DFT results

3R-molybdenum diselenide | r²SCAN+rVV10 | binding energy of a hydrogen-like acceptor 82.9 meV | orbital radius of a hydrogen-like acceptor 7.0 Å | binding energy of a hydrogen-like donor 55.4 meV | orbital radius of a hydrogen-like donor 10.4 Å | static permittivity that screens a point charge 12.5
tetragonal thallium titanium oxide (Tl₄TiO₄) [I4̄] | r²SCAN+rVV10 | binding energy of a hydrogen-like acceptor 52.9 meV | orbital radius of a hydrogen-like acceptor 8.4 Å | static permittivity that screens a point charge 16.1
rhombohedral ordered Cd₀.₅Zn₀.₅Se₀.₅S₀.₅ [R3m] | r2SCAN | binding energy of a hydrogen-like acceptor 136.7 meV | orbital radius of a hydrogen-like acceptor 5.3 Å | binding energy of a hydrogen-like donor 20.8 meV | orbital radius of a hydrogen-like donor 34.8 Å | static permittivity that screens a point charge 9.9
Tl2PbZrS4 [C2/c] | r²SCAN+rVV10 | binding energy of a hydrogen-like acceptor 5.3 meV | orbital radius of a hydrogen-like acceptor 38.3 Å | binding energy of a hydrogen-like donor 4.5 meV | orbital radius of a hydrogen-like donor 46.0 Å | static permittivity that screens a point charge 35.0
monoclinic bismuth indium sulfide (Bi₂In₄S₉) [P2₁/m] | r²SCAN+rVV10 | binding energy of a hydrogen-like acceptor 48.5 meV | orbital radius of a hydrogen-like acceptor 5.6 Å | binding energy of a hydrogen-like donor 7.7 meV | orbital radius of a hydrogen-like donor 33.4 Å | static permittivity that screens a point charge 28.4
KTlLa2Se4 [R-3m] | r²SCAN+rVV10 | binding energy of a hydrogen-like acceptor 154.5 meV | orbital radius of a hydrogen-like acceptor 3.5 Å | binding energy of a hydrogen-like donor 107.0 meV | orbital radius of a hydrogen-like donor 5.1 Å | static permittivity that screens a point charge 14.1
orthorhombic Ga₂S₃ (gallium(III) sulfide) [Imm2] | r2SCAN | binding energy of a hydrogen-like acceptor 336.6 meV | orbital radius of a hydrogen-like acceptor 2.5 Å | binding energy of a hydrogen-like donor 51.5 meV | orbital radius of a hydrogen-like donor 15.8 Å | static permittivity that screens a point charge 8.9
orthorhombic actinium indium oxide (AcInO₃) [Imma] | r2SCAN | binding energy of a hydrogen-like acceptor 41.2 meV | orbital radius of a hydrogen-like acceptor 5.9 Å | binding energy of a hydrogen-like donor 6.4 meV | orbital radius of a hydrogen-like donor 35.9 Å | static permittivity that screens a point charge 32.3